[PBEsol on HSE06 geometries] GaN, Cd_Ga-Fe_Ga associate, charge 0, spin 2, about C1 symmetry, nucleus: Ga with 4 N at 1.93 to 1.95 Å, 3.23 Å from the atom with the most spin (remark: the isotropic part lacks core polarization): Fermi contact term for ⁶⁹Ga = 21.2 MHz, ⁶⁹Ga anisotropic hyperfine parameter b (A∥ = a + 2b) = 2.36 MHz
[DD-PBE0 on HSE06 geometries] β-Ga2O3 (C2/m), Be on Ga's site next to a vacancy of Ga, charge -1, spin 1/2, on the Ga site with 4 O at a mean 1.84 Å and the Ga site with 6 O at a mean 2.00 Å, about C1 symmetry, nucleus: Ga with 6 O at 1.89 to 2.20 Å, 2.2 Å from the atom with the most spin (remark: this charge is never the stable one; the ground state is unsure; the isotropic part lacks core polarization): Fermi contact term for ⁶⁹Ga = -18.4 MHz, ⁶⁹Ga anisotropic hyperfine parameter b (A∥ = a + 2b) = 1.29 MHz